trigonal Hf6CN in P-31c, point defect C_{i}×, 32-atom cell, μi = μi(pure element) | SevenNet-0 (machine-learned potential) | formation energy -2.08 eV
KBiO3 in Pn-3, neutral K vacancy (3-fold site), 60-atom cell, from the pure elements | DFT (r2SCAN) | formation energy 4.92 eV
Co2Ag2Cu in R3m, neutral Co vacancy (next to 6 Ag and 6 Co), 35-atom cell, from the pure elements | SOGGA11 (remark: doubtful: it includes the strain energy of another functional's geometry) | formation energy 0.64 eV
InGaBAs3 in P1, neutral In-on-Ga antisite (site 1 of 2), 24-atom cell, from the pure elements | SevenNet-l3i5 (machine-learned potential) | formation energy 0.21 eV
SrPd3Si in P4/nmm, neutral Sr vacancy, 40-atom cell, from the pure elements | PET-OMAD-S (machine-learned potential) | formation energy 4.15 eV
orthorhombic Cs2Te3 in Immm, point defect v_{Cs}×, in the cesium-rich limit, using a cell of 35 atoms | hybrid DFT (HSE06) (remark: doubtful: it includes the strain energy of another functional's geometry) | formation energy 2.79 eV
tetragonal ordered In0.25Ga0.5Al0.25Sb in P-4m2, point defect Al_{Sb}× (next to 2 Ga and 2 In), 32-atom cell, μi = μi(pure element) | hybrid DFT (HSE06) (remark: doubtful: it includes the strain energy of another functional's geometry) | formation energy 2.00 eV
cubic Cs2InCrBr6 in Fm-3m, point defect v_{Br}×, 30-atom cell, μi = μi(pure element) | r2SCAN+rVV10 (remark: not the ground state; doubtful: it includes the strain energy of another functional's geometry) | formation energy 2.12 eV